Calculated properties

r²SCAN+rVV10//rev-vdW-DF2 run on elementary step C2H2* + * → CHC* + H* on TaSi2(10-12) with Si termination (remark: not checked against measurements) finished: ΔE_rxn (species adsorbed separately) = -0.14 eV
r²SCAN ΔSCF run on monoclinic HfO2 (P2_1/c), As on the O site (As_{O}), charge -1, on the O site with 3 Hf at 2.04 to 2.14 Å, atom: O with 3 Hf at 2.08 to 2.18 Å and 1 O at 2.64 Å, 2.7 Å from the defect (remark: such values missed their lab check) finished: ΔEB(O 1s) relative to the same site in the perfect lattice = -0.73 eV, O 1s BE shift referenced to the mean over O sites in the pristine host = -0.97 eV, O 1s BE shift due to initial-state effects, relative to the same lattice site in the pristine bulk = -0.49 eV, screening contribution to the O 1s binding-energy shift with respect to the corresponding site in the pristine crystal = -0.24 eV
HSE06 run on nitrogen substituting for oxygen in amorphous indium gallium oxide with In:Ga = 1:2, at an O site originally bonded to Ga at 1.88 Å, Ga at 1.94 Å, Ga at 2.03 Å, Ga at 2.07 Å, Fermi level at the conduction band minimum, against ½N2 and ½O2 (remark: a learned potential made the glass; not checked against measurements, and a related check on crystals missed; one site in one model) finished: formation energy at charge +1 = 6.04 eV, formation energy at charge -1 = 3.95 eV
r²SCAN+rVV10 run on T-phase (P42/nmc) ZrO2 (001) film with 6 layers of metal ions and vacuum on both sides, indexed on a 3.6 × 3.6 × 5.2 Å cell, with 2 NH3 taken up on each face per 26 Å² cell (remark: not checked against measurements; it may have no barrier to the lower form; sensitive to the arrangement of H; only metastable) finished: magnitude of the vacuum potential step across the slab = 0.00 eV, IE shift vs. bare film (from bulk Ev, avg. of both faces) = -3.62 eV
PBE0-D3(BJ)/SMD//B3LYP-D4 run on aqueous cleavage of the B-N bond of B(NH2)(OH)-NHB(NH2)2 (a cluster model of boron nitride) by HF2⁻, 3 further explicit waters, etchant at 1 mol/L, associative path (remark: this method missed its lab check) finished: Gibbs energy change ΔG for forming the prereaction complex from the separated reactants at 25 °C = 20.4 kJ/mol, Gibbs free energy of the first transition state (B-F bond formation) relative to the separated reactants at 25 °C = 56.3 kJ/mol, relative free energy ΔG of the adduct IM1 at 25 °C (separated reactants taken as zero) = 2.5 kJ/mol, relative free energy of the second transition structure (H transfer) at 25 °C, with the sum of the isolated reactants set to zero = 44.2 kJ/mol, G_rel of intermediate 2 (adduct, 25 °C, reference: reactants at infinite separation) = 44.2 kJ/mol, relative Gibbs energy of intermediate 3 (adduct, 25 °C, separated reactants = 0) = 28.0 kJ/mol
r²SCAN on r²SCAN+rVV10 geometries run on bare hexagonal La2O3(0001), C atom (in C6H18HfN3; bonded to 3 H and N; one of 6 alike) of the adsorbed product of the step Hf(NMe2)4 → Hf(NMe2)3* + NMe2*, coverage 0.83 per nm² (remark: the product may have lower forms) finished: ground-state q_Bader(C) = 0.38 e, spread of initial-state C 1s binding-energy shifts over like sites (maximum minus minimum) = 0.69 eV
r2SCAN run on wurtzite GaN, Ga monovacancy (V_{Ga}), in its lowest form at each charge (remark: the spin is unsure; not checked against measurements) finished: Ω_rel for q = +1 with EF at the valence-band maximum = 5.9 Å3, trace of the relaxation volume tensor for q = +1, EF at the CBM = 11.6 Å3, strain derivative of the defect formation energy, dE_f/dε, for biaxial tension in the (001) plane, q = +1, EF at the VBM = -131 meV/%, linear coefficient of E_f(ε) for uniaxial stress in the [100] direction, ε > 0 in tension, charge state +1, εF at the VBM = -44 meV/%
PBE0-D3(BJ) run on gas-phase reaction Y(iPr)3 → Y(iPr)2 + iPr finished: length of the Y-C bond to the dissociating ligand before dissociation = 2.332 Å, total Mayer-Wiberg bond order to the leaving ligand = 0.70, relaxed force constant (1/compliance constant) of the scissile bond = 143 N/m, Q_Bader(L), L = leaving ligand, reactant geometry = -0.65 e, electronic bond dissociation energy without fragment relaxation = 283 kJ/mol
HSE06 ΔSCF on r²SCAN+rVV10 geometries run on bare β-Si3N4(0001), Cl atom (bonded to Si of the surface) of reacted SiH2Cl2 (split into ClH2Si (on N and Si) and Cl (on Si)), coverage 0.67 per nm² (remark: its lab check passed, but had no case like this; the surface is metastable, as it has a lower form; other products may be lower) finished: binding energy Eb of the chlorine 2p3/2 level with respect to the vacuum level of the surface without adsorbates (calibrated to one measured line) = 205.12 eV
HSE06 (relaxed in HSE06) run on substitutional hydrogen on an oxygen site, H_O, in amorphous indium gallium zinc oxide (In:Ga:Zn = 1:4:1), mean over sites, Fermi level at the conduction band minimum, against ½O2 and ½H2 (remark: a learned potential made the glass; not checked against measurements) finished: formation energy at charge +1 = 3.63 eV
rev-vdW-DF2//r²SCAN+rVV10 run on chlorine-passivated silicon (001) surface with 2×1 periodicity, reaction P(SiH3)3(g) + Cl* → P(SiH3)2* + SiH3Cl(g) (exchange with a surface group; the two bonds swap partners) at a surface Ge atom next to Ge, 2.36 nm² cell (remark: not checked against measurements) finished: pre-reaction adsorption energy, negative when bound = -0.32 eV, ΔE_rxn from the separated reactants to the separated products = -0.33 eV, pre-desorption reaction energy, from separated reactants to adsorbed products = 0.06 eV
r2SCAN run on tetragonal BaIr2P2 (I4/mmm), r2SCAN structure finished: average Fermi velocity = 5.71 ×10⁵ m/s